MACE-MPA-0 (machine-learned potential) run on CaPtCdSn (Amm2) (remark: without LO-TO splitting) finished: maximum zone-center phonon frequency (no LO-TO splitting) = 178 cm^-1
DFT (PBEsol) run on SnSi5Ge6 (Pmm2), +1.5% axial strain along [010] at fixed cross-section (remark: doubtful: the gap is so narrow that the bands may be crossed or inverted) finished: theoretical bandgap energy = 0.07 eV
optB86b-vdW run on Zn2HfPbO6 (R3) (remark: doubtful: it includes the strain energy of another functional's geometry) finished: formation enthalpy = -2.02 eV atom⁻¹
PET-OMAD-S (machine-learned potential) run on GaAlN2 (P3m1) finished: atomic volume = 10.9 A^3/atom